Calculated properties

Calculations on the reaction GaCH3(g) → GaCH3* (adsorption of a growth species) on clean InAs(001) with the β2(2×4) reconstruction (2.96 nm² cell) with RPBE//r2SCAN+rVV10 (remark: not checked against measurements) yield an adsorption energy E_ads (negative if bound) of -1.12 eV.
With HSE06-D3(BJ)//r2SCAN+rVV10, we obtain for the reaction InCH3(g) → InCH3* (adsorption of a growth species) on clean InSb(110) (1.80 nm² cell) (remark: not checked against measurements) an adsorption energy E_ads (negative if bound) of -1.73 eV.
Calculations on atomic Cl on the Si/Ti-terminated C54-TiSi2(131) surface (axes a < b < c, 1.4 Cl atoms/nm², most stable site) with r2SCAN+rVV10 on rescaled rev-vdW-DF2 geometries (remark: the same calculation in rev-vdW-DF2 missed its lab check on pure metals) yield an E_ads of Cl vs. HCl(g) − ½ H2(g), negative if exothermic of -2.08 eV.
With rev-vdW-DF2//r2SCAN+rVV10, we obtain for the reaction InCl(g) → InCl* (adsorption of a growth species) on clean GaAs(001)-c(4×4)α (1.28 nm² cell) (remark: not checked against measurements; includes a rearrangement of the surface) an adsorption energy E_ads (negative if bound) of -1.39 eV.
Calculations on the reaction GaCH3(g) → GaCH3* (adsorption of a growth species) on clean Si(111) 2×2 surface with Si adatoms (1.54 nm² cell) with r2SCAN+rVV10 (remark: not checked against measurements; includes a rearrangement of the surface) yield an adsorption energy E_ads (negative if bound) of -2.38 eV.
With r2SCAN+rVV10, we obtain for one Ar atom on free-standing monolayer h-BN with a 13-atom hole (the three rings about one B) whose 9 rim atoms each carry one H (remark: r2SCAN+rVV10 missed its lab check on the few such cases measured) a physisorption energy (negative if bound) of -0.145 eV.
With HSE06-D3(BJ) on r2SCAN+rVV10 geometries, we obtain for one H2S molecule on free-standing monolayer h-BN with a triangular 16-atom hole (ten B and six N) whose 12 rim atoms are replaced by O (the relaxed defect's two sides differ, and one is called the upper) (remark: r2SCAN+rVV10 missed its lab check on the few such cases measured) a signed depth of the upper-side physisorption well (negative if bound) of -0.243 eV.
With BEEF-vdW on rescaled rev-vdW-DF2 geometries, we obtain for atomic N on the Si/Ti-terminated TiSi(210) surface (axes b < c < a, 1.0 N atoms/nm², most stable site) (remark: the same calculation in rev-vdW-DF2 missed its lab check on pure metals) an E_ad of N with μ_N = E(NH3) − (3/2) E(H2) (gas-phase molecules, negative if exothermic) of -0.23 eV.
With r2SCAN+rVV10 on rescaled rev-vdW-DF2 geometries, we obtain for atomic F on the Ru(10-10) surface (1.4 F atoms/nm², most stable site) (remark: the same calculation in rev-vdW-DF2 missed its lab check on pure metals) an E_ads of F vs. HF(g) − ½ H2(g), negative if exothermic of -0.81 eV.